Calculated properties

Measurements on Ta2Si (I4/mcm) find a density of 13.5 g/cm³ (C16). According to PBE, Ta2Si (space group I4/mcm) has a density of 13.29 g/cm³, an energy above competing phases of -2 meV/atom, a cohesive energy of 7.50 eV/atom and a states at Fermi level of 0.52 per eV per atom.

At the r²SCAN level, CoPd3Be4 (space group P4/mmm, No. 123) shows a bulk modulus of 195 GPa.

At the HSE06+D3 level, CaS2 (space group P6_3/mmc, No. 194) shows a formation energy of -1.35 eV per atom.

According to r²SCAN+U+rVV10, Li2VBr4 (space group Cmmm) has a formation energy of -1.51 eV per atom.

At the HSE06 level, CsWOF5 (space group Imm2, No. 44) shows a computed least direct gap of 6.11 eV.

According to r²SCAN, BaNi5Sb3 (space group Cmcm) has a net magnetic moment of 0.00 μB per atom.

At the r²SCAN level, Hf2Co7 (space group C2/m) (no spin) shows a density of 11.66 g/cm³, a cohesive energy of 5.06 eV/atom and a states at Fermi level of 1.472 per eV per atom.

At the r²SCAN+rVV10 level, TlInI2 (space group R-3m, No. 166) shows a density of 5.74 g/cm³ and a cohesive energy of 2.56 eV/atom.